Q: What does HISS give for a nearest-neighbor Pt_Si–Al_Si pair in diamond cubic Si (net spin 1 μB at charge 0 and 0 μB at charge -1) (remark: the spin is unsure; such values missed their lab check)?
A: The structural relaxation energy of the q = 0 state from the atomic positions of the q = -1 state is 0.18 eV, the electron–phonon coupling strength (Huang–Rhys factor) in charge state 0, from the geometry of charge state -1 is 12, the ħΩ (charge 0, 0/-1 configuration coordinate) is 15 meV, the structural relaxation energy of the q = -1 state from the atomic positions of the q = 0 state is 0.19 eV, the electron–phonon coupling strength (Huang–Rhys factor) in charge state -1, from the geometry of charge state 0 is 12 and the ħΩ (charge -1, 0/-1 configuration coordinate) is 16 meV.

Task: estimate the HSE06 hybrid DFT result for a nearest-neighbor O_i–H_i pair in monoclinic HfO2 (net spin 1 μB at charge -2 and 0 μB at charge -3, in a metastable form at charge -3) (remark: one charge is never the lowest (negative U); the pair isn't bound at some charges; such values missed their lab check).
Answer: structural relaxation energy of the q = -2 state from the atomic positions of the q = -3 state 2.66 eV

Task: estimate the r2SCAN meta-GGA result for Pb_Al in alpha-Al2O3 [No. 167] (net spin 0 μB at charge +1 and 1 μB at charge 0) (remark: such values missed their lab check).
Answer: structural relaxation energy of the q = +1 state from the atomic positions of the q = 0 state 1.36 eV, electron–phonon coupling strength (Huang–Rhys factor) in charge state +1, from the geometry of charge state 0 33, ħΩ (charge +1, +1/0 configuration coordinate) 33 meV, structural relaxation energy of the q = 0 state from the atomic positions of the q = +1 state 1.50 eV, electron–phonon coupling strength (Huang–Rhys factor) in charge state 0, from the geometry of charge state +1 37 and ħΩ (charge 0, +1/0 configuration coordinate) 33 meV